DFT results

Q: What does r²SCAN give for orthorhombic Ba-Ca-Pt-Sn compound BaCaPt2Sn4 [Amm2]?
A: The elastic modulus c11 is 96.7 GPa, the elastic modulus c12 is 72.2 GPa, the elastic modulus c13 is 36.4 GPa, the elastic modulus c22 is 125 GPa, the elastic modulus c23 is 41.7 GPa and the elastic modulus c33 is 64.5 GPa.

Task: estimate the r²SCAN result for tetragonal Ir-Pt compound Ir4Pt [I4/m].
Answer: elastic modulus c16 -33.2 GPa

Q: What does r2SCAN+U give for triclinic MoP4O12 [P-1]?
A: The elastic modulus c24 is -16.8 GPa, the elastic modulus c25 is 9.1 GPa, the elastic modulus c26 is -2.4 GPa, the elastic modulus c34 is -6.7 GPa, the elastic modulus c35 is 1.2 GPa and the elastic modulus c36 is 0.2 GPa.

Q: What does r²SCAN give for rhombohedral calcium chromium arsenide CaCrAs2 [R-3m]?
A: The elastic modulus c11 is 116 GPa, the elastic modulus c12 is 38.1 GPa, the elastic modulus c13 is 58.1 GPa, the elastic modulus c33 is 97.9 GPa, the elastic modulus c44 is 48.1 GPa and the elastic modulus c14 is 29.0 GPa.

Task: estimate the r²SCAN result for orthorhombic manganese silicide Mn2Si [Pnma].
Answer: elastic modulus c44 94.1 GPa, elastic modulus c55 42.6 GPa and elastic modulus c66 127 GPa

Task: estimate the r2SCAN+U result for monoclinic Sr2Fe(PO4)3 [C2/c].
Answer: elastic modulus c44 49.5 GPa, elastic modulus c55 41.9 GPa, elastic modulus c66 24.8 GPa, elastic modulus c15 16.9 GPa, elastic modulus c25 14.1 GPa and elastic modulus c35 12.8 GPa

Task: estimate the r²SCAN result for orthorhombic tantalum iron boride TaFeB3 [Cmcm].
Answer: elastic modulus c44 204 GPa, elastic modulus c55 242 GPa and elastic modulus c66 206 GPa

Task: estimate the r²SCAN result for trigonal Ba-La-Pt-Zn compound BaLaPt2Zn2 [P-3m1].
Answer: elastic modulus c11 102 GPa, elastic modulus c12 84.4 GPa, elastic modulus c13 49.3 GPa, elastic modulus c33 72.8 GPa, elastic modulus c44 17.4 GPa and elastic modulus c14 1.7 GPa

Q: What does r2SCAN+rVV10 give for monoclinic C6O2F4 [P2_1/c]?
A: The elastic modulus c46 is 2.6 GPa.

Task: estimate the r²SCAN result for PuNi3-type ThFe3 [R-3m].
Answer: elastic modulus c11 182 GPa, elastic modulus c12 70.7 GPa, elastic modulus c13 73.7 GPa, elastic modulus c33 169 GPa, elastic modulus c44 40.1 GPa and elastic modulus c14 9.2 GPa

Q: What does r²SCAN give for BaNpO4(OH)·H2O [P-1]?
A: The elastic modulus c11 is 83.0 GPa, the elastic modulus c12 is 26.1 GPa, the elastic modulus c13 is 45.6 GPa, the elastic modulus c22 is 73.1 GPa, the elastic modulus c23 is 38.6 GPa and the elastic modulus c33 is 90.6 GPa.

Q: What does r2SCAN+U give for triclinic zinc scandium vanadium oxide ZnSc2VO6 [P1]?
A: The elastic modulus c11 is 306 GPa, the elastic modulus c12 is 153 GPa, the elastic modulus c13 is 92.1 GPa, the elastic modulus c22 is 268 GPa, the elastic modulus c23 is 82.3 GPa and the elastic modulus c33 is 212 GPa.

Task: estimate the r²SCAN result for rhombohedral Zr-Ti-Zn compound ZrTi2Zn9 [R-3m].
Answer: elastic modulus c11 199 GPa, elastic modulus c12 77.5 GPa, elastic modulus c13 72.0 GPa, elastic modulus c33 204 GPa, elastic modulus c44 80.2 GPa and elastic modulus c14 2.0 GPa

Task: estimate the r²SCAN result for triclinic KNaS2O7 [P-1].
Answer: elastic modulus c44 10.0 GPa, elastic modulus c55 11.4 GPa, elastic modulus c66 8.7 GPa, elastic modulus c14 -0.4 GPa, elastic modulus c15 -0.2 GPa and elastic modulus c16 -1.2 GPa

Q: What does r²SCAN give for AuSb [Fm-3m]?
A: The elastic modulus c11 is 186 GPa, the elastic modulus c12 is 47.6 GPa and the elastic modulus c44 is 9.1 GPa.

Task: estimate the r2SCAN+U result for monoclinic barium lanthanum molybdenum oxide Ba2LaMoO6 [P2_1/c].
Answer: elastic modulus c46 5.9 GPa

Q: What does r2SCAN+rVV10 give for orthorhombic lanthanum nickel antimonide La2NiSb [Pnma]?
A: The elastic modulus c11 is 104 GPa, the elastic modulus c12 is 44.8 GPa, the elastic modulus c13 is 40.1 GPa, the elastic modulus c22 is 97.8 GPa, the elastic modulus c23 is 39.4 GPa and the elastic modulus c33 is 78.8 GPa.

Q: What does r²SCAN give for orthorhombic Ba-Ga compound Ba3Ga2 [Cmmm]?
A: The elastic modulus c11 is 40.5 GPa, the elastic modulus c12 is 9.5 GPa, the elastic modulus c13 is 5.6 GPa, the elastic modulus c22 is 23.0 GPa, the elastic modulus c23 is 16.8 GPa and the elastic modulus c33 is 32.9 GPa.

Q: What does r²SCAN give for hexagonal magnesium platinum germanide Mg2PtGe [P6_3/mmc]?
A: The elastic modulus c11 is 204 GPa, the elastic modulus c12 is 108 GPa, the elastic modulus c13 is 32.0 GPa, the elastic modulus c33 is 168 GPa and the elastic modulus c44 is 50.9 GPa.

Task: estimate the r²SCAN result for triclinic SrMgSn(PO4)2 [P-1].
Answer: elastic modulus c11 79.5 GPa, elastic modulus c12 31.3 GPa, elastic modulus c13 20.6 GPa, elastic modulus c22 74.7 GPa, elastic modulus c23 25.0 GPa and elastic modulus c33 72.2 GPa

Q: What does r²SCAN give for BiZrO4 [Cmmm]?
A: The elastic modulus c44 is 88.0 GPa, the elastic modulus c55 is 64.8 GPa and the elastic modulus c66 is 25.0 GPa.

Task: estimate the r²SCAN result for hexagonal niobium molybdenum aluminum carbide Nb2Mo2AlC3 [P6_3/mmc].
Answer: elastic modulus c11 448 GPa, elastic modulus c12 143 GPa, elastic modulus c13 140 GPa, elastic modulus c33 383 GPa and elastic modulus c44 105 GPa

Task: estimate the r²SCAN result for rhombohedral CaGeSi [R-3m].
Answer: elastic modulus c11 127 GPa, elastic modulus c12 50.3 GPa, elastic modulus c13 30.6 GPa, elastic modulus c33 94.3 GPa, elastic modulus c44 45.2 GPa and elastic modulus c14 13.2 GPa

Q: What does r2SCAN+rVV10 give for monoclinic mercury beryllium telluride HgBeTe2 [Cm]?
A: The elastic modulus c44 is 28.6 GPa, the elastic modulus c55 is 24.4 GPa, the elastic modulus c66 is 17.8 GPa, the elastic modulus c15 is 1.4 GPa, the elastic modulus c25 is 4.9 GPa and the elastic modulus c35 is -8.4 GPa.